Compound & Space group & System & Method & Remark & Formation enthalpy [eV atom⁻¹] & observed \\
\hline
rhombohedral bismuth iron oxide & R3c, rhombohedral & - & PBEsol & - & -1.3 & - \\
Sb2Te3 & Immm & - & PBE+D3(BJ) & - & 0.0 & Sb2Te3 (rhombohedral, R-3m): formation enthalpy -56.5 kJ/mol, or -0.117 eV/atom (298 K) \\
cubic strontium hafnium oxide & - & - & r2SCAN+rVV10 & doubtful: it includes the strain energy of another functional's geometry & -3.8 & SrHfO3 (monoclinic): formation enthalpy -1783.6 kJ/mol (298 K) \\
AgErOS & I4̄m2, tetragonal & - & r2SCAN & doubtful: it includes the strain energy of another functional's geometry & -1.7 & - \\
Ni2W3 & Immm & - & AM05 & - & 0.1 & - \\
CoMg₃Mn₃O₈ & C2/m, monoclinic & - & PBE+U & - & -2.3 & - \\
In₃Ni₆Tl & P6₃/mmc, hexagonal & - & PBE & - & -0.1 & - \\
delafossite CuAlO2 & R-3m & - & PBEsol & - & -2.1 & - \\
barium aluminum tantalate & Fm3̄m, cubic & - & r2SCAN+rVV10 & - & -3.4 & - \\
ordered MoS₁.₅Se₀.₅ & - & 2D form & PBEsol & - & -0.9 & - \\
C₄GePb₅ & R3m, rhombohedral & - & rev-vdW-DF2 & - & 1.3 & - \\
ordered CsO₃I₀.₅Br₀.₅ & Cm, monoclinic & - & SevenNet-0 (machine-learned potential) & - & -0.9 & - \\
ReSeTe & P6̄m2, hexagonal & - & r2SCAN+rVV10 & doubtful: it includes the strain energy of another functional's geometry & 0.1 & - \\
Al₄GeO₈ & C2/m, monoclinic & - & PBEsol & - & -2.8 & - \\
TiFeO3 & R3c & - & WC & doubtful: it includes the strain energy of another functional's geometry & -2.3 & TiFeO3 (ilmenite, R-3): formation enthalpy -1233.3 kJ/mol (298 K) \\
In2TeS & Ima2 & - & PBEsol & - & -0.3 & - \\
Ge3SSe2 & Immm & - & TPSS & doubtful: it includes the strain energy of another functional's geometry & -0.3 & - \\
ordered Hf₀.₅Ti₀.₅C & P4/mmm, tetragonal & - & r2SCAN & - & -1.0 & - \\
Ga3PAs2 & Imm2 & - & PBEsol & - & -0.3 & - \\
AlInO₃ & R3̄, rhombohedral & - & PBEsol & - & -2.4 & - \\
Al₄InN₆Sc & Cm, monoclinic & - & PBE & doubtful: it includes the strain energy of another functional's geometry & -1.2 & - \\
FeNiPdRh & Pmmm, orthorhombic & - & PET-OMat-S (machine-learned potential) & - & 0.0 & - \\
ordered K₀.₅Na₀.₅HO & Pm, monoclinic & - & MACE-MPA-0 (machine-learned potential) & - & -1.4 & - \\
Bi₆PbTe₁₀ & R3̄m, rhombohedral & - & PBE+D3(BJ) & - & -0.2 & formation enthalpy -0.203 eV/atom (298 K) \\